First-principles data

compound  case  method  remark  valence band maximum relative to the vacuum above (at Γ) [eV]  share of the valence band maximum on layer 1 from the bottom [%]  share of the valence band maximum on layer 2 from the bottom [%]  conduction band minimum relative to the vacuum above (at M) [eV]  share of the conduction band minimum on layer 1 from the bottom [%]  share of the conduction band minimum on layer 2 from the bottom [%]
AbC BaC-stacked ZrSSe on ZrS2, with ZrSSe ordered Se-Zr-S from the bottom  sites lettered from the bottom, anions in capitals, strained to a common lattice  r²SCAN+rVV10  not checked against measurements  -6.160  0.00  100  -5.251  96  4